Computed values

With mBEEF, we obtain for Ti3NP [I4/mcm] a computed energy gap of 0.00 eV.